Simulation summary

According to r2SCAN meta-GGA, Mo2N [I41/amd] has a rigidity modulus of 92 GPa and a modulus of elasticity of 252 GPa. Experiment gives Mo2N (fcc, Fm-3m) a Young's modulus of 401 GPa (film, nanoindentation).